Q: What does r2SCAN meta-GGA give for an O atom (bonded to 1 Ga and 2 Zn; 2.92 Å from the defect) at interstitial H (charge +1; as a hydroxyl; nearest metals Ga at 2.2 Å, Zn at 2.3 Å, Zn at 2.4 Å, In at 3.1 Å and Ga at 3.1 Å) in InGaZnO4 (amorphous, low density, 4.75 g/cm³) (remark: not checked against measurements; a learned potential made the glass; includes a lasting rearrangement of the glass; without the cell's charged background, about 0.2 eV higher per unit of positive charge; with the core hole its sign may differ)?
A: The initial-state O 1s binding-energy shift (relative to its element's mean in the defect-free film) is 0.49 eV and the initial-state O 1s binding-energy shift (relative to the same atom without the defect) is -0.08 eV.